crystal, case, method, remark, Ead (negative values indicate attraction to the surface) [eV]
CH2 adsorbate on a hydroxylated TiO2(001) anatase surface with a terminal OH coverage of 4.7 per nm², molecularly adsorbed at 0.78 per nm², rev-vdW-DF2//r2SCAN+rVV10, "not checked against measurements; the real surface's reconstruction is left out; at best metastable, as a reacted form is lower in r2SCAN+rVV10", -2.60